[Meep, on r2SCAN with the gap of HSE06] Ir1 Lu1 O6 Sr3 [R-3c], gap: HSE06, wavelength: 285, period: 100, width: 30, height: 150: ER of the wire-grid polarizer (WGP) at 285 nm = 6.5 dB, WGP transmission T (λ = 285 nm) = 81 %